Calculated properties

Ga-doped 4H-SiC (P6₃mc, 3.0×10²¹ cm⁻³, 6.25% of C sites substituted), periodic array of neutral dopants, site beside 4 Si (hexagonal), at the undoped r2SCAN lattice, site symmetry 3m, no spin-orbit coupling | HSE06 on r²SCAN geometries (remark: not checked against measurements; another form is close in energy, and other methods may prefer it; the valence band edge is ill-defined) | calculated mean energy of the lowest majority-spin impurity band in the gap (above the valence band edge) 0.80 eV | calculated bottom of the lowest majority-spin impurity band in the gap (above the valence band edge) 0.44 eV | calculated top of the lowest majority-spin impurity band in the gap (above the valence band edge) 2.38 eV | electron filling of the lowest-lying majority-spin impurity band within the bandgap 94 % | share on Ga of the lowest majority-spin impurity band in the gap 33 % | share on Ga's neighbors of the lowest majority-spin impurity band in the gap 26 %
zinc-blende GaAs (F-43m), Si on As's site next to Si on Ga's site, charge 0, C3v symmetry, local vibrational mode: the 4th highest of 4 | DFT-r2SCAN (remark: may lie within the host's longitudinal optical band) | kinetic energy distribution (KED) fraction for the 2nd most contributing of 3 As atoms located 2.41 Å from the defect Si 0.05 | fraction of the mode's kinetic energy on an As atom 2.41 Å from the defect's Si (3rd largest fraction among 3 such atoms) 0.04 | angle between ⟨111⟩ and the displacement of one of the two Si atoms in the defect 0 °
monoclinic GaAl7N8 (Cm, monoclinic), Mg-on-Al substitution (Mg_Al), an ordered alloy, on the 2a site with 4 N neighbours at a mean 1.90 Å | DD-RSH-CAM (remark: this method missed its lab check) | (0/-1) level relative to the valence band maximum 1.23 eV | (0/-1) level's depth below the conduction band minimum 4.76 eV
TiN(001)/m-HfO2(010)/TiN(001) stack with an interstitial N, 2.1 Å from the electrode's outer plane at interface 1, 9.4×10¹³ per cm² | DFT-r2SCAN (remark: one site in one model; the defect moves or rebonds away from this site; includes a wider rearrangement of the stack; not checked against measurements) | E_f at the electrode's E_F (N2 molecule reference) -3.45 eV
B-doped 4H-SiC (P6₃mc, 3.0×10²¹ cm⁻³, 6.25% of C sites substituted), periodic array of neutral dopants, site beside 4 Si (quasi-cubic), at the undoped r2SCAN lattice, site symmetry 3m, no spin-orbit coupling | HSE06 on r²SCAN geometries (remark: not checked against measurements; another form is close in energy, and other methods may prefer it; its carriers are neither clearly free nor bound) | doping-induced energy shift of the lowest sublevel of the split minority-spin conduction band minimum 0.020 eV | spectral weight, lowest split CBM level (minority spin) 54 % | minority-spin CB edge shift (doped − undoped), second-lowest split level 0.298 eV | minority-spin spectral weight of the second-lowest level of the split conduction band edge 13 % | shift on doping of the third-lowest level into which the conduction band edge splits (minority spin) 0.343 eV | spectral weight of the third-lowest level into which the conduction band edge splits (minority spin) 29 %
low-density a-InGaZnO4 (ρ = 5.24 g/cm³), O atom (bonded to 2 In, 1 Ga and 1 Zn; 2.85 Å from the defect) at an O vacancy holding one H (charge +1; as H on metal; the missing O was bonded to 2 Ga and 1 Zn; nearest metals Ga at 1.8 Å, Ga at 2.1 Å, Zn at 2.7 Å, In at 3.6 Å and In at 3.9 Å) | DFT-r2SCAN (remark: such values missed their lab check; a learned potential made the glass) | ¹⁷O C_Q 2.35 MHz | asymmetry η_Q of the quadrupole coupling tensor 0.66
α-cristobalite SiO2(101) with 4.9 single silanols per nm², reaction O-WF5* + H → O-WF4* + HF (ligand's removal by a hydrogen atom; following O-H* + WF6 → O-WF5* + HF; the grafted W is bonded to one O of the surface), 1.63 nm² cell | r²SCAN+rVV10 | highest occupied orbital energy E_HOMO of the reacted slab (vacuum level at zero, any gaseous product desorbed) -5.38 eV | slab LUMO energy relative to vacuum after the reaction step (any gaseous product removed) -4.40 eV | outward dipole of the supercell after the reaction and removal of any gaseous by-product, minus that of the pre-reaction surface -0.34 e Å
third transition state in the aqueous oxidation of the Ge-Si bond of Ge(OH)3-SiH3 (a cluster model of SiGe) by peracetic acid, 3 further explicit waters, etchant at 1 mol/L, multistep oxidation; at this point: Ge-Si breaks | ωB97M-V/SMD//B3LYP-D4 | Ge-Si Wiberg bond order (bond to the leaving group) 0.68 | intrinsic atomic orbital partial charge on the central germanium atom 1.18 e | net atomic charge of the leaving Si from IAO population analysis 0.68 e